Computed values

the gas-phase dissociative ionization e⁻ + La(NCO)3 → La(NCO)2⁺ + NCO + 2 e⁻; ωB97M-V//ωB97X-D3(BJ) (remark: not checked against measurements); thermochemical threshold energy at 0 K 10.94 eV
wurtzite GaN, Si–N defect pair (Si$_{\mathrm{Ga}}$–N$_{\mathrm{i}}$), charge +1, spin 1/2, about Cs symmetry, nucleus: N with 1 N at 1.35 Å and 2 Ga at 1.90 Å, part of the defect and with the most spin; HSE06; isotropic ¹⁴N hyperfine coupling a 30.0 MHz; axial ¹⁴N hyperfine coupling b (A∥ = a + 2b) 35.5 MHz; quadrupole coupling eQVzz/h of ¹⁴N -3.57 MHz; field-gradient asymmetry η 0.18; net spin on the atom (in its Voronoi cell) 0.675 electrons; net s spin on the atom (in its PAW sphere) 0.019 electrons
solid B3N3Cl6 (SMILES ClB1N(Cl)B(Cl)N(Cl)B(Cl)N1Cl), molecular crystal, space group R3, 1 formula unit per primitive cell; r²SCAN+rVV10//rev-vdW-DF2 (remark: the same calculation in rev-vdW-DF2 missed its lab check on differences between like compounds; melting and decomposition are ignored); log10 of the vapor pressure in Pa (25 °C) -2.9; log10 of the vapor pressure in Pa (75 °C) -0.3; log10 of the vapor pressure in Pa (125 °C) 1.7; log10 of the vapor pressure in Pa (175 °C) 3.2; sublimation temperature at a vapor pressure of 1 Torr 411 K
lone Pd adatom at a square-microfaceted A step on Zn(0001); PBEsol (remark: the same calculation in r2SCAN+rVV10 missed its lab check on metal adatoms; the adatom is metastable, as it's lower once it enters or rearranges the surface); adsorption energy at the step's foot, from the free atom (negative if bound) -4.591 eV
(001)-oriented silicon with a chemisorbed hydrogen adlayer (2×1 reconstruction), reaction GeH3SiH3(g) + H* → GeH3* + SiH4(g) (exchange with a surface group; the molecule's Ge atom gives one of its own H atoms to the leaving group, and takes the surface's) at a surface Ge atom next to Si, slab area 2.36 nm² per cell; r²SCAN+rVV10 (remark: its k-points omit Γ, so the gap may be too wide); highest occupied level of the slab (before the step, relative to vacuum) -5.38 eV; lowest unoccupied level of the slab (before the step, relative to vacuum) -3.39 eV; highest occupied level of the slab (after the step, with any gaseous product gone, relative to vacuum) -5.37 eV; lowest unoccupied level of the slab (after the step, with any gaseous product gone, relative to vacuum) -3.39 eV
(110) face of zinc-blende ZnS covered with one H$_2$S per outermost zinc atom, with one in three molecules dissociated into SH and H, band of the rock of CH3 bonded to Si (the highest in wavenumber of 3 such; 3 modes per cell) at the reacting site after the step S-H* + SiMe3(NMe2) → S-SiMe3* + HNMe2, supercell cross-section 1.2 nm²; rev-vdW-DF2 (remark: the product may have lower forms); harmonic wavenumber (intensity-weighted mean) 842 cm-1
gas-phase addition reaction of MoOCl$_4$ with HF giving Mo(OH)Cl$_4$F; PW6B95-D3(BJ)//ωB97X-D3(BJ) (remark: not checked against measurements); activation enthalpy at 298 K (from separated reactants, singlet path) 100.9 kJ/mol
a single Rh adatom on bare GaAs(110); transition-state theory on PBEsol with r²SCAN+rVV10's prefactor (remark: the same calculation in r2SCAN+rVV10 missed its lab check on barriers; it lies within the top layers, so is no ordinary adatom; the saddle lies beneath the surface); rate per path of hopping in the second easiest direction (25 °C) 6.8e-07 s⁻¹; rate per path of hopping in the second easiest direction (100 °C) 0.0034 s⁻¹; rate per path of hopping in the second easiest direction (250 °C) 54 s⁻¹; rate per path of hopping in the second easiest direction (400 °C) 12000 s⁻¹
amorphous InGaZnO_x (In/Ga/Zn molar ratio 1/1/2), O atom (bonded to 1 Ga and 2 Zn; 3.93 Å from the defect) at interstitial H (charge +1; as a hydroxyl; nearest metals Ga at 2.4 Å, Zn at 2.5 Å, Ga at 2.7 Å, Zn at 2.8 Å and In at 2.9 Å); HSE06 on r²SCAN geometries (remark: such values missed their lab check; a learned potential made the glass); quadrupole coupling C_Q of ¹⁷O 5.60 MHz
orthorhombic Ni$_2$Si in Pnma, Mo dissolved, chemical potentials bounded by the elemental phases or spontaneous vacancy formation, competing compounds not considered; RPBE on r²SCAN geometries (remark: the same calculation in r2SCAN missed its lab check); equilibrium activation energy of diffusion by Ni vacancies, from its most stable site (Ni-rich) 2.65 eV; equilibrium activation energy of diffusion by Ni vacancies, from its most stable site (Si-rich) 1.88 eV
α-cristobalite SiO2(101) with 4.9 single silanols per nm², reaction O-WCl4* + H2S → O-WCl3(SH)* + HCl (co-reactant's ligand exchange; following O-H* + WCl5 → O-WCl4* + HCl; the grafted W is bonded to one O and one OH of the surface), 1.63 nm² cell; transition-state theory on RPBE//r²SCAN+rVV10 (remark: r2SCAN+rVV10 missed its lab check on barriers; the saddle may be that of another motion); log10 of the rate of crossing the barrier in s⁻¹ (from the gas at 1 Torr, per free site, 100 °C) -0.4; log10 of the rate of crossing the barrier in s⁻¹ (from the gas at 1 Torr, per free site, 200 °C) 0.2; log10 of the rate of crossing the barrier in s⁻¹ (from the gas at 1 Torr, per free site, 300 °C) 0.6; log10 of the rate of crossing the barrier in s⁻¹ (from the gas at 1 Torr, per free site, 400 °C) 1.0; log10 of the rate constant of crossing the barrier in s⁻¹ (from the adsorbed state, 100 °C) 4.1; log10 of the rate constant of crossing the barrier in s⁻¹ (from the adsorbed state, 200 °C) 6.0
Co(CO)$_3$(NO)* → Co(CO)$_2$(NO)* + CO* over CoAl(110) terminated by Al and Co, H precoverage 4.4 nm⁻², cell cross-section 0.91 nm^2; rev-vdW-DF2; Co-C distance in the transition state (breaking bond) 1.96 Å; magnitude of the transition state's imaginary frequency (rigid slab) 32 cm-1; net Bader charge on the adsorbate in the transition state -1.51 e; zero-point correction to the forward barrier 0.01 eV